Calculated properties

compound; space group; system; functional; valence band maximum below the vacuum level [eV]
BaSrW2O8; I-4m2; (100) surface, 3.9 Å film; PBEsol; 7.11
monoclinic Cu2S4Tl2Zr; C2/m, No. 12; (010) surface, 7.4 Å thick film; LDA; 5.25
cubic S2Th; Fm-3m, No. 225; (311) surface, 11.9 Å thick film; EV93; 5.19
Rb2K2BeAs2; R-3m; (11-20) surface, 8.5 Å film; r2SCAN; 2.69
triclinic Au5BiS4; P-1, No. 2; (100) surface, 12.1 Å thick film; mBEEF; 5.47
GeP; -; 2D slab; PBEsol; 5.85
orthorhombic Br2Cl2CuRb2; Cmce, No. 64; (001) surface, 7.1 Å thick film; LDA; 6.30
monoclinic Pb3S4Sn; C2/m, No. 12; (010) surface, 8.3 Å thick film; HSE03; 4.75